First-principles data

PBE gives hexagonal antiperovskite Ba3NSb in P63/mmc (remark: doubtful) a static dielectric constant of 43.3.
PBEsol predicts that the (110) surface of B2 RuTi in Pm-3m (12.9 Å film) has a work function Φ of 4.52 eV.
MACE-MPA-0 (machine-learned potential) predicts that a neutral Pt-on-Zr antisite in rhombohedral ZrTiPt₂Sn₂ in R3m, No. 160 (24-atom simulation cell, with respect to the elemental phases) has a defect formation energy of 2.83 eV.
PET-OMat-S (machine-learned potential) predicts that ZnNiCr4Se8 in F-43m has a mean atomic volume of 20.4 Å3/atom.
PBEsol gives rhombohedral AlBN₂ in R3m, No. 160 a maximum zone-centre vibrational frequency of the computational cell of 1022 cm^-1.
MACE-MPA-0+D3(BJ) (machine-learned potential) predicts that a Br-for-Se substitution in trigonal SnWS₃Se in P3m1, No. 156 (1 out of 4) has a ΔE_sub of 0.43 eV.
PBE+D3(BJ) gives a Hg-for-In substitution (site 1 of 2) in trigonal In₂Ga₂Se₃Te in P3m1, No. 156 (1 out of 8) a ΔE_sub of 1.02 eV.
r2SCAN gives a trigonal HfSiC₂(11-20) slab in P3m1, No. 156 (5.0 Å thin film) a calculated electronic band gap of 0.64 eV.
optB88-vdW gives an orthorhombic Nb₂AsP(010) slab in Imm2, No. 44 (5.1 Å thin film) a calculated electronic band gap of 0.00 eV.
When MgAl2O4 (Fd-3m) is measured, the formation enthalpy is -2299.1 kJ/mol, or -3.4041 eV/atom (298.15 K, oxide melt solution calorimetry). RPBE predicts that MgAl2O4 spinel in Fd-3m has an E_f of -2.79 eV atom⁻¹.
PBE predicts that the (010) surface of Fe2PtNi in C2/m (6.7 Å film) has a DOS near EF (about ±0.2 eV) of 1.008 states/eV per atom, a spin polarization near the Fermi level of -57.42 % and a largest local magnetic moment (spin contribution) of 3.027 μ_B.
Measurements on bulk ZnO (P63mc) find a band gap of 3.2 eV (300 K). HSE06@PBE predicts that a wurtzite ZnO(10-10) slab in P6₃mc, No. 186 (8.5 Å thin film) has a calculated electronic band gap of 2.63 eV.